formula; space group; system; method; remark; defect formation energy [eV]
triclinic Cu₄Ta₅Ge₄; P-1, no. 2; Nᵢ× defect, 26-atom cell, from the pure elements; SevenNet-l3i5 (machine-learned potential); -; -2.1
orthorhombic Al₃Ga₃PSb₅; Pmm2, no. 25; Va(Sb)× defect (site 3 of 5), 24-atom cell, from the pure elements; PBEsol; -; 2.6
monoclinic Sn₂AlHf₅; C2/c, no. 15; Va(Al)× defect, 32-atom cell, from the pure elements; r2SCAN; -; 3.9
Ca2Pd4InSb3; P-4m2; neutral Ca-on-Pd antisite (site 2 of 3), 30-atom cell, from the pure elements; MACE-MPA-0 (machine-learned potential); -; 0.6
orthorhombic In₂Au₄Pd; Cmmm, no. 65; In(Au)× defect (site 2 of 2), 28-atom cell, from the pure elements; r2SCAN; -; 0.1
In5Al3N8; Pm; neutral In vacancy (site 2 of 4), 32-atom cell, from the pure elements; PET-OMat-S (machine-learned potential); -; 5.8
ScZnIn2; P4/mmm; neutral In vacancy, 32-atom cell, from the pure elements; PET-OMat-S (machine-learned potential); -; 1.1
tetragonal InHfMg₂; P4/mmm, no. 123; Va(Mg)× defect, 32-atom cell, from the pure elements; HSE06; doubtful: it includes the strain energy of another functional's geometry; 1.6
double perovskite Cs2NaFeCl6; Fm-3m; neutral Cl vacancy, 30-atom cell, from the pure elements; HSE06; doubtful: it includes the strain energy of another functional's geometry; 1.6
BaPdP; P-6m2; neutral Pd-on-P antisite, 24-atom cell, from the pure elements; SevenNet-l3i5 (machine-learned potential); -; 1.3
tetragonal ordered Zr₀.₅Ti₀.₅SiSe; P4mm, no. 99; Va(Zr)× defect, 48-atom cell, from the pure elements; HSE06; doubtful: it includes the strain energy of another functional's geometry; 5.2
monoclinic Sn₃TaS₈; P2/m, no. 10; Va(S)× defect (site 4 of 4), 24-atom cell, from the pure elements; HSE06+D3(BJ); doubtful: it includes the strain energy of another functional's geometry; 2.6
tetragonal ZnPd₆Nb; P4/mmm, no. 123; Va(Nb)× defect, 32-atom cell, from the pure elements; PET-OMat-S (machine-learned potential); -; 3.3
rhombohedral Al₃Co₃Si; R-3m, no. 166; Siᵢ× defect, 28-atom cell, from the pure elements; BLYP; doubtful: it includes the strain energy of another functional's geometry; 1.1
Y4Ge7; P21; neutral Ge vacancy (site 4 of 4), 44-atom cell, Y-rich; PBEsol; doubtful: a reported test of magnetic order or of stability may not show what is said of it; -1.0
trigonal Rh₉La₃P₂; P-3m1, no. 164; Va(La)× defect (site 2 of 2), 28-atom cell, from the pure elements; PET-OMat-S (machine-learned potential); -; 5.4